Simulation summary

| Compound | Symmetry | System | Theory | Remark | Result | experimental value |
|---|---|---|---|---|---|---|
| ZrS2 | R-3m | sheet, 3 layers | r2SCAN+D3(BJ) | - | electron affinity χ 5.4 eV | - |
| fluorite-type PtSn₂ | Fm3̄m, no. 225 | platinum-site gallium, 1 in 8 | rev-vdW-DF2 | doubtful: it includes the strain energy of another functional's geometry | substitutional energy 1.5 eV | - |
| rhombohedral As₂STe₂ | R3̄m, no. 166 | nanosheet, 3 layers | r2SCAN+D3(BJ) | - | electron affinity χ 4.0 eV | - |
| PtNiPb2O6 | R3 | neutral Pt vacancy, 40-atom cell | DFT-PBEsol | not the ground state | density of states N(E) averaged over approximately EF ± 0.4 eV 0.446 states/eV per atom; spin polarisation in the vicinity of the Fermi level -1.96 %; M_tot per cell 2.888 Bohr magnetons; highest spin moment of any atom 1.449 Bohr magnetons | - |
| monoclinic ordered GeS₀.₅Te₀.₅ (0 1 0) surface | P2₁/m, no. 11 | 6.0 Å film | DFT (LDA) | - | calculated lowest direct bandgap 0.863 eV | - |
| cubic CaO₂ | Pa3̄, no. 205 | - | DFT-HSE06 | - | calculated energy gap 5.8 eV | - |
| monoclinic AgS₂Se₂Y₅ | C2/m, no. 12 | - | DFT-r2SCAN | - | density of states N(E) averaged over approximately EF ± 0.4 eV 0.468 states/eV per atom; alloy formation enthalpy from the C2/m parent compounds Y₅AgSe₄ and Y₅AgS₄ 4.021 meV per atom | - |
| rhombohedral Ga₃Rh₄Sc (101̄0) surface | R3̄m, no. 166 | 6.2 Å film | DFT-HSE06 | - | calculated energy gap 0.0 eV | - |
| monoclinic AgPt₂Se₄ | P2/m, no. 10 | neutral platinum on the silver site, 28-atom cell | DFT-HSE06 | - | calculated widest band gap in the vicinity of the Fermi level 0.310 eV; calculated energy separation between the highest filled and lowest empty states 0.000 eV | - |
| tetragonal CuIn₅ (1 0 0) surface | I4/mcm, no. 140 | 10.4 Å film | GAM | - | workfunction 3.9 eV | - |
| monoclinic CaGePt (0 0 1) surface | P2₁/c, no. 14 | 3.5 Å film | DFT-HSE06 | doubtful: it includes the strain energy of another functional's geometry | γ_surf 1.2 J m-2 | - |
| tetragonal AsF₅Fr₂O (1 0 0) surface | I4mm, no. 107 | 9.5 Å film | SCAN | - | calculated lowest direct bandgap 3.857 eV | - |
| rhombohedral Mo₂Nb₃W₂ (101̄1) surface | R3̄m, no. 166 | 11.5 Å film | optPBE-vdW | - | workfunction 4.3 eV | - |
| MgHg2S3 | Cmc21 | (100) surface, 12.3 Å film | DFT-HSE06 | - | electron affinity χ 4.3 eV | - |
| cubic F₆GeK₂ | - | - | HISS | - | calculated energy gap 10.0 eV | - |
| YScAgCu | - | (110) film, about 10 Å thick | optB88-vdW | - | workfunction 3.5 eV | - |
| Mg2Zn2STe3 | Pm | As substituting for S, 1 in 4 | DFT-r2SCAN | - | a-axis lattice constant 7.056 Å; b 4.297 Å; c lattice constant 7.559 Å; mean dopant–neighbour distance over the 4 closest atoms 2.477 Å; lattice volume change on a per-atom basis 0.776 % | - |
| orthorhombic AuCsTe₃U (1 1 0) surface | Cmcm, no. 63 | 4.2 Å film | DFT-HSE06 | - | highest spin moment of any atom 2.350 Bohr magnetons | - |
| orthorhombic F₅Rb₂Sb (0 0 1) surface | Cmcm, no. 63 | 10.2 Å film | DFT-r2SCAN | - | γ_surf 0.3 J m-2 | - |
| orthorhombic CoPt₃ (1 1 0) surface | Pmmm, no. 47 | 4.4 Å film | DFT-PBEsol | - | workfunction 5.6 eV | - |
| orthorhombic B₅N₄P | Imm2, no. 44 | neutral boron-site vacancy (next to 3 N), 70-atom cell, from the pure elements | DFT-r2SCAN | - | defect formation enthalpy ΔHf 3.5 eV | - |
| monoclinic Ba₂N₃Nb (0 0 1) surface | C2/c, no. 15 | 6.6 Å film | DFT-HSE06 | - | mean distance to the closest neighbouring atom 2.150 Å; z_max − z_min of the slab's atomic positions 4.950 Å; min. internuclear distance 1.845 Å | - |
| tetragonal Ga₃Ni₄SiY₂ | P4̄m2, no. 115 | neutral nickel-site vacancy (site 2 of 3), 30-atom cell | DFT-r2SCAN | - | average outward displacement of the defect's nearest neighbors -0.192 Å; largest atomic shift in the host crystal 0.257 Å | - |
| PbSnS2 | C2/m | (010) surface, 8.2 Å film | HISS | - | calculated energy gap 2.1 eV | bulk PbSnS2 (Pnma): optical gap 1.05 eV |